Computed values

crystal & case & functional & result \\
\hline
gas-phase protolysis Ta((CH3)3CN)(N(CH3)2)3 + H2O2 → Ta((CH3)3CN)(N(CH3)2)2(OOH) + HN(CH3)2 & - & ωB97M-V//ωB97X-D3(BJ) & Eckart-barrier tunneling enhancement factor at the highest saddle point at 100 °C 1; Eckart-barrier tunneling enhancement factor at the highest saddle point at 200 °C 1; Eckart-barrier tunneling enhancement factor at the highest saddle point at 300 °C 1; Eckart-barrier tunneling enhancement factor at the highest saddle point at 400 °C 1 \\
gas-phase conversion of Ga(CH$_3$)(NH$_2$)$_2$ to Ga(NH$_2$)$_3$ via protonolysis by NH$_3$ with release of CH$_4$ & - & ωB97M-V//ωB97X-D3(BJ) & Eckart-barrier tunneling enhancement factor at the highest saddle point at 100 °C 9.1; Eckart-barrier tunneling enhancement factor at the highest saddle point at 200 °C 3.2; Eckart-barrier tunneling enhancement factor at the highest saddle point at 300 °C 2.1; Eckart-barrier tunneling enhancement factor at the highest saddle point at 400 °C 1.7 \\
the gas-phase ligand exchange ScBr3 + SiH2I2 → ScBr2I + SiH2BrI & - & ωB97M-V//ωB97X-D3(BJ) & Eckart-barrier tunneling enhancement factor at the highest saddle point at 100 °C 1; Eckart-barrier tunneling enhancement factor at the highest saddle point at 200 °C 1; Eckart-barrier tunneling enhancement factor at the highest saddle point at 300 °C 1; Eckart-barrier tunneling enhancement factor at the highest saddle point at 400 °C 1 \\
gas-phase ligand exchange Rh(C2H4)2(acac) + Si2H6 → RhH(C2H4)2 + CH3C(O)CHC(CH3)OSiH2SiH3 & acac: acetylacetonate & ωB97M-V//ωB97X-D3(BJ) & Eckart-barrier tunneling enhancement factor at the highest saddle point at 100 °C 1; Eckart-barrier tunneling enhancement factor at the highest saddle point at 200 °C 1; Eckart-barrier tunneling enhancement factor at the highest saddle point at 300 °C 1; Eckart-barrier tunneling enhancement factor at the highest saddle point at 400 °C 1 \\
the gas-phase abstraction TiCpCl3 + GeH3 → TiCpCl2 + GeH3Cl & - & ωB97M-V//ωB97X-D3(BJ) & Eckart-barrier tunneling enhancement factor at the highest saddle point at 100 °C 1.1; Eckart-barrier tunneling enhancement factor at the highest saddle point at 200 °C 1; Eckart-barrier tunneling enhancement factor at the highest saddle point at 300 °C 1; Eckart-barrier tunneling enhancement factor at the highest saddle point at 400 °C 1 \\
the gas-phase ligand exchange Ta((CH3)3CN)(N(CH3)2)3 + SiH2Cl2 → Ta((CH3)3CN)(N(CH3)2)2Cl + SiH2ClN(CH3)2 & - & ωB97M-V//ωB97X-D3(BJ) & Eckart-barrier tunneling enhancement factor at the highest saddle point at 100 °C 1; Eckart-barrier tunneling enhancement factor at the highest saddle point at 200 °C 1; Eckart-barrier tunneling enhancement factor at the highest saddle point at 300 °C 1; Eckart-barrier tunneling enhancement factor at the highest saddle point at 400 °C 1 \\
insertion channel of the gas-phase SiF$_2$ + Nb(CH$_3$)$_3$Cl$_2$ reaction leading to Nb(SiF$_2$CH$_3$)(CH$_3$)$_2$Cl$_2$ & - & ωB97M-V//ωB97X-D3(BJ) & Eckart-barrier tunneling enhancement factor at the highest saddle point at 100 °C 1; Eckart-barrier tunneling enhancement factor at the highest saddle point at 200 °C 1; Eckart-barrier tunneling enhancement factor at the highest saddle point at 300 °C 1; Eckart-barrier tunneling enhancement factor at the highest saddle point at 400 °C 1 \\
gas-phase protolysis Ru(acac)3 + HI → Ru(acac)2I + Hacac & Hacac: acetylacetone (enol), acac: acetylacetonate & ωB97M-V//ωB97X-D3(BJ) & Eckart-barrier tunneling enhancement factor at the highest saddle point at 100 °C 1; Eckart-barrier tunneling enhancement factor at the highest saddle point at 200 °C 1; Eckart-barrier tunneling enhancement factor at the highest saddle point at 300 °C 1; Eckart-barrier tunneling enhancement factor at the highest saddle point at 400 °C 1 \\
gas-phase ligand exchange CoCl2 + Al(N(CH3)2)3 → Co(N(CH3)2)Cl + Al(N(CH3)2)2Cl & - & ωB97M-V//ωB97X-D3(BJ) & Eckart-barrier tunneling enhancement factor at the highest saddle point at 100 °C 1; Eckart-barrier tunneling enhancement factor at the highest saddle point at 200 °C 1; Eckart-barrier tunneling enhancement factor at the highest saddle point at 300 °C 1; Eckart-barrier tunneling enhancement factor at the highest saddle point at 400 °C 1 \\
gas-phase abstraction Cu(Me-amd) + Cl → Cu(CH$_3$NC(CH$_2$)NCH$_3$) + HCl & Me-amd: N,N'-dimethylacetamidinate & ωB97M-V//ωB97X-D3(BJ) & Eckart-barrier tunneling enhancement factor at the highest saddle point at 100 °C 1; Eckart-barrier tunneling enhancement factor at the highest saddle point at 200 °C 1; Eckart-barrier tunneling enhancement factor at the highest saddle point at 300 °C 1; Eckart-barrier tunneling enhancement factor at the highest saddle point at 400 °C 1 \\
gas-phase abstraction MoH2(EtCp)2 + H → MoH2(cyclo[C(CH2CH2)CHCHCHCH])(EtCp) + H2 & - & ωB97M-V//ωB97X-D3(BJ) & Eckart-barrier tunneling enhancement factor at the highest saddle point at 100 °C 3.8; Eckart-barrier tunneling enhancement factor at the highest saddle point at 200 °C 2.3; Eckart-barrier tunneling enhancement factor at the highest saddle point at 300 °C 1.7; Eckart-barrier tunneling enhancement factor at the highest saddle point at 400 °C 1.5 \\
gas-phase abstraction Pt(MeCp)(CH3)3 + O → Pt(cyclo[C(CH2)CHCHCHCH])(CH3)3 + OH & - & ωB97M-V//ωB97X-D3(BJ) & Eckart-barrier tunneling enhancement factor at the highest saddle point at 100 °C 1.9; Eckart-barrier tunneling enhancement factor at the highest saddle point at 200 °C 1.5; Eckart-barrier tunneling enhancement factor at the highest saddle point at 300 °C 1.3; Eckart-barrier tunneling enhancement factor at the highest saddle point at 400 °C 1.2 \\
gas-phase protolysis Si(CH3)3(N(CH3)2) + CH3C(O)OH → Si(CH3)2(N(CH3)2)(OC(CH3)(O)) + CH4 & - & ωB97M-V//ωB97X-D3(BJ) & Eckart-barrier tunneling enhancement factor at the highest saddle point at 100 °C 2.7; Eckart-barrier tunneling enhancement factor at the highest saddle point at 200 °C 1.8; Eckart-barrier tunneling enhancement factor at the highest saddle point at 300 °C 1.5; Eckart-barrier tunneling enhancement factor at the highest saddle point at 400 °C 1.3 \\
the gas-phase abstraction Mo((CH3)3CN)2(N(CH3)2)2 + CH3 → Mo((CH3)3CN)2(CH3NCH2)(N(CH3)2) + CH4 & - & ωB97M-V//ωB97X-D3(BJ) & Eckart-barrier tunneling enhancement factor at the highest saddle point at 100 °C 4.2; Eckart-barrier tunneling enhancement factor at the highest saddle point at 200 °C 2.4; Eckart-barrier tunneling enhancement factor at the highest saddle point at 300 °C 1.8; Eckart-barrier tunneling enhancement factor at the highest saddle point at 400 °C 1.5 \\
gas-phase conversion of TaF$_4$I to TaF$_3$I$_2$ via protonolysis by HI with release of HF & - & ωB97M-V//ωB97X-D3(BJ) & Eckart-barrier tunneling enhancement factor at the highest saddle point at 100 °C 1; Eckart-barrier tunneling enhancement factor at the highest saddle point at 200 °C 1; Eckart-barrier tunneling enhancement factor at the highest saddle point at 300 °C 1; Eckart-barrier tunneling enhancement factor at the highest saddle point at 400 °C 1 \\
gas-phase conversion of Ga(CH$_3$)$_2$I to Ga(CH$_3$)I$_2$ via protonolysis by HI with release of CH$_4$ & - & ωB97M-V//ωB97X-D3(BJ) & Eckart-barrier tunneling enhancement factor at the highest saddle point at 100 °C 1.9; Eckart-barrier tunneling enhancement factor at the highest saddle point at 200 °C 1.5; Eckart-barrier tunneling enhancement factor at the highest saddle point at 300 °C 1.3; Eckart-barrier tunneling enhancement factor at the highest saddle point at 400 °C 1.2 \\
gas-phase oxidative addition Rh(MeCp) + CH3OH → RhH(CH3O)(MeCp) & - & ωB97M-V//ωB97X-D3(BJ) & ratio of the Eckart tunneling-corrected to the uncorrected rate constant at 100 °C (highest TS, singlet pathway) 2.5; ratio of the Eckart tunneling-corrected to the uncorrected rate constant at 200 °C (highest TS, singlet pathway) 1.8; ratio of the Eckart tunneling-corrected to the uncorrected rate constant at 300 °C (highest TS, singlet pathway) 1.5; ratio of the Eckart tunneling-corrected to the uncorrected rate constant at 400 °C (highest TS, singlet pathway) 1.3 \\
gas-phase protolysis Sc(Me-amd)Cp2 + CH3OH → Sc(Me-amd)(CH3O)Cp + CpH & Me-amd: N,N'-dimethylacetamidinate & ωB97M-V//ωB97X-D3(BJ) & Eckart-barrier tunneling enhancement factor at the highest saddle point at 100 °C 2.3; Eckart-barrier tunneling enhancement factor at the highest saddle point at 200 °C 1.7; Eckart-barrier tunneling enhancement factor at the highest saddle point at 300 °C 1.4; Eckart-barrier tunneling enhancement factor at the highest saddle point at 400 °C 1.3 \\
the gas-phase protolysis AlH2(CH3) + H2 → AlH3 + CH4 & - & ωB97M-V//ωB97X-D3(BJ) & Eckart-barrier tunneling enhancement factor at the highest saddle point at 100 °C 5.3; Eckart-barrier tunneling enhancement factor at the highest saddle point at 200 °C 2.5; Eckart-barrier tunneling enhancement factor at the highest saddle point at 300 °C 1.8; Eckart-barrier tunneling enhancement factor at the highest saddle point at 400 °C 1.5 \\
bimolecular gas-phase abstraction step CF$_3$ + Al(C$_2$H$_5$)$_3$ → CHF$_3$ + Al(C$_2$H$_4$)(C$_2$H$_5$)$_2$ & - & ωB97M-V//ωB97X-D3(BJ) & Eckart-barrier tunneling enhancement factor at the highest saddle point at 100 °C 1.9; Eckart-barrier tunneling enhancement factor at the highest saddle point at 200 °C 1.5; Eckart-barrier tunneling enhancement factor at the highest saddle point at 300 °C 1.3; Eckart-barrier tunneling enhancement factor at the highest saddle point at 400 °C 1.2 \\